At the r2SCAN level, the point defect N_{Ga} in α-GaN (spin state with total moment 1 μB for defect charge +1 and 0 μB for defect charge 0) (remark: this method missed its lab check) shows a (0/+1) charge transition level above the VBM of 1.38 eV and a (0/+1) charge transition level below the CBM of 0.98 eV.